Simulation summary

compound	space group	system	functional	result
Ba3Si2B6O16	P-1	(121)-oriented surface, O termination above O and SiB2O5	r²SCAN	filled surface-state position with respect to the VB maximum 0.71 eV; bulk CBM minus lowest unoccupied surface-state energy 0.59 eV; tensile surface stress τ averaged over in-plane directions 0.9 N/m
Ga2CrMoO6	C2/c	(001)-oriented surface, 3 O termination above Ga	r2SCAN+U	filled surface-state position with respect to the VB maximum 0.63 eV; bulk CBM minus lowest unoccupied surface-state energy 0.42 eV; tensile surface stress τ averaged over in-plane directions 0.2 N/m
Sr3Al3Ge2SbO14	P321	(10-10)-oriented surface, O termination above Sr	r²SCAN	filled surface-state position with respect to the VB maximum 1.20 eV; tensile surface stress τ averaged over in-plane directions -1.0 N/m
Al2HfO5	Cmcm	(100)-oriented surface, Al2HfO5 termination above Al2HfO5	r²SCAN	filled surface-state position with respect to the VB maximum 0.33 eV; bulk CBM minus lowest unoccupied surface-state energy 1.49 eV; tensile surface stress τ averaged over in-plane directions 3.1 N/m
yttrium oxyorthogermanate	C2/c	(20-1)-oriented surface, O termination above O	r²SCAN	filled surface-state position with respect to the VB maximum 0.25 eV; bulk CBM minus lowest unoccupied surface-state energy 0.19 eV; tensile surface stress τ averaged over in-plane directions 1.6 N/m
scandium carbodiimide	R-3c	(10-11)-oriented surface, CN2 termination above N	r²SCAN	filled surface-state position with respect to the VB maximum 0.84 eV; tensile surface stress τ averaged over in-plane directions 0.2 N/m
Be2(BO3)F	R-3c	(0001)-oriented surface, a half-occupied layer of F termination above Be	r²SCAN	filled surface-state position with respect to the VB maximum 1.22 eV; tensile surface stress τ averaged over in-plane directions -0.4 N/m
Bi2Mg4O9	P-3c1	(10-10)-oriented surface, O termination above Mg2O, O, O and Bi2O	r²SCAN	filled surface-state position with respect to the VB maximum 0.27 eV; tensile surface stress τ averaged over in-plane directions -0.6 N/m